When O on P's site next to a vacancy of In in zinc-blende InP (F-43m) (charge -1, spin 1/2, about Cs symmetry, nucleus: P with 3 In at 2.51 to 2.53 Å, 3.98 Å from the atom with the most spin, mean of 2 alike) is calculated with r2SCAN on HSE06 geometries (remark: the isotropic part lacks core polarization), the isotropic ³¹P hyperfine coupling constant is 80.8 MHz and the dipolar ³¹P hyperfine coupling T (A∥ = A_iso + 2T) is 9.81 MHz.
When P substituting for Si adjacent to a Si monovacancy in 3C-silicon carbide (3C polytype, charge 0, spin 3/2, about Cs symmetry, nucleus: P with 4 C at 1.75 to 1.84 Å, part of the defect, 4.91 Å from the atom with the most spin) is calculated with HSE06 (remark: the isotropic part lacks core polarization), the isotropic ³¹P hyperfine coupling constant is -14.9 MHz and the dipolar ³¹P hyperfine coupling T (A∥ = A_iso + 2T) is -0.45 MHz.